Simulation summary

non-crystalline Si3N4 with 4.3 surface NH2 and 4.3 surface NH per square nanometer, reaction [C4H11N]* + HfCl4 → [C4H11N]·HfCl4* at a full inhibitor layer of butylamine (bound by BuNH2 → C4H11N*; 1.7 per nm²), simulation cell cross-section 1.16 nm² by HSE06-D3(BJ)//r²SCAN+rVV10 (remark: not checked against measurements; its edge-sharing tetrahedra may be unusually reactive; one patch of a glass that a learned potential made; the reference layer relaxed to a lower form; the slab has a lower form) → reaction energy (from the separated reactants to the adsorbed products) -1.66 eV
AlO* → Al* + O* on Mo(111) by rev-vdW-DF2 (remark: this method puts whole depositions too far uphill) → reaction energy (each species adsorbed separately) 0.02 eV